First-principles data

[r2SCAN] InP (F-43m, no. 216), H interstitial at the In-core 90° Shockley partial dislocation, Burgers vector 1/6⟨112⟩, line along ⟨110⟩, glide plane (111), core structure: glide set, with the double-period reconstruction, one defect per 16.7 Å of line: nearest-neighbor distance of H at the dislocation core, charge state +1 = 1.81 Å, Loewdin partial charge of the hydrogen atom at the dislocation core, for overall defect charge +1 = -0.16 e, distance of the lowest-energy site from the dislocation core centre, charge state +1 = 2.2 Å, ΔV/V (Voronoi) of its most favorable site in the clean core (q = +1) = 1.1 %